With PBE, we obtain for ordered Si₀.₅Ge₀.₅O₂ (space group #1) (remark: doubtful: it includes the strain energy of another functional's geometry) an E − E(P21 ordering) of -20.14 meV per atom.